orthorhombic GePdTm [Imm2] was studied in r²SCAN, where its states at the Fermi level equals 0.34 per eV per atom.
hexagonal Ca3InO [P63/mmc] was studied in r²SCAN, where its bulk modulus equals 44 GPa.
orthorhombic IrMgSi [Pnma] was studied in r²SCAN, where its field gradient Vzz (Mg) equals -1.30 ×10²¹ V/m², its field gradient's asymmetry (Mg) equals 0.14, its quadrupole coupling size (Mg) equals 6.26 MHz, its highest NQR line (Mg) equals 1.87 MHz, its field gradient Vzz (Si) equals 3.75 ×10²¹ V/m² and its field gradient's asymmetry (Si) equals 0.33.
trigonal CdF6MgSn [P312] was studied in r²SCAN, where its electron effective mass equals 0.67 m_e.